Calculated properties

At the r²SCAN level, Ga3PtY4(011) surface in Imm2 (top layer Y, then Ga and Y) shows a work function of 2.74 eV. At the r²SCAN level, the (0001) surface of KPt2S3 in R-3m (ending in K over 3 S) shows an outer atoms move out from slab middle (K) of -0.21 Å. According to PBE0, the Y_Zr-P_Si complex in ZrSiO4 in I4_1/amd has a binding energy (positive if they attract) (P_Si(+1) + Y_Zr(0) → P_Si–Y_Zr(+1)) of 0.20 eV, a binding energy (positive if they attract) (P_Si(+1) + Y_Zr(-1) → P_Si–Y_Zr(0)) of 0.45 eV and a binding energy (positive if they attract) (P_Si(-1) + Y_Zr(-1) → P_Si–Y_Zr(-2)) of -0.03 eV. According to r2SCAN with HSE06 band edges, interstitial N in CaMg2N2 in P-3m1 has a transition level above valence band (+2/+1) of 0.16 eV, a transition level below conduction band (+2/+1) of 3.10 eV, a transition level above valence band (+1/0) of 1.44 eV, a transition level below conduction band (+1/0) of 1.81 eV, a transition level above valence band (0/-1) of 1.86 eV and a transition level below conduction band (0/-1) of 1.39 eV. According to HSE, a F_O center in Ag2CaO4 in I4_1/a (remark: further charges may be stable) has a transition level above valence band (+1/0) of 1.72 eV, a transition level below conduction band (+1/0) of 0.76 eV, a transition level above valence band (0/-1) of 2.17 eV and a transition level below conduction band (0/-1) of 0.31 eV. According to r2SCAN with HSE06 band edges, a Mg_Ca center in anhydrite (CaSO4) in Cmcm has a transition level above valence band (+1/0) of 1.04 eV, a transition level below conduction band (+1/0) of 7.05 eV, a transition level above valence band (0/-2) of 6.28 eV and a transition level below conduction band (0/-2) of 1.82 eV. At the r2SCAN+rVV10 with HSE06 band edges level, a V_In center in In3Sc2YSe6 in C2/m (Wyckoff position 4h (0, 0.16, 0.5), at the chemical potential limit most favourable to the defect) (remark: Its formation energy is below zero at every Fermi level, so either the crystal takes up this defect in bulk, or a competing phase that would limit it isn't listed) shows a formation energy with Fermi level at valence band top (charge 0) of -0.20 eV and a formation energy with Fermi level at valence band top (charge -1) of -0.20 eV. At the r²SCAN level, Zn3Sc3O(111) surface in Fd-3m (top layer 3 Sc, then ZnO3) shows a work function of 3.19 eV.